First-principles data

- Mg3HfZr2Ni3 [Amm2]: r²SCAN Hf–neighbour distance averaged over the 11 closest atoms 2.938 Å
- Al3Ni2CoZr2Hf [Amm2]: r²SCAN Hf–neighbour distance averaged over the 11 closest atoms 2.849 Å